Calculated properties

monoclinic SnSi5 [C2/m, No. 12] by r2SCAN (remark: without LO-TO splitting) → maximum zone-center phonon frequency (no LO-TO splitting) 500 cm⁻¹
Ga3AlAsSb3 [P3m1], -3% uniaxial strain along [11-20], other dimensions held by r2SCAN (remark: without LO-TO splitting) → maximum zone-center phonon frequency (no LO-TO splitting) 341 cm⁻¹
Ce4Mn4SiGe3 [I4mm] by r2SCAN → lattice parameter along the a axis 5.955 angstrom, unit cell dimension c 12.90 angstrom, calculated density 7.452 g/cm^3, mean NN distance 2.545 angstrom, shortest Si nearest-neighbour distance 2.373 angstrom, largest Si–ligand distance in the first coordination shell 2.373 angstrom
inverse spinel Fe3O4, pressure: 20 GPa by AM05 → density of states within about 0.4 eV of the Fermi energy 0.974 states/eV per atom, spin polarization P close to the Fermi level -78.07 %
monoclinic Mg7S2Se2Te3 [C2/m, No. 12] by r2SCAN → ⟨d⟩ from the Mg site to its 6 NNs 2.811 angstrom
tetragonal InAuPt2 [P4/mmm, No. 123] by PBEsol → softest optical mode frequency at q = 0 (negative if unstable) 90.47 cm⁻¹
tetragonal HfYGe [P4/nmm, No. 129] by HSE06 → V/N 22.9 A^3/atom
hexagonal Cu3Ni2Zn [P6/mmm, No. 191] by HSE12s → softest optical mode frequency at q = 0 (negative if unstable) -93.83 cm⁻¹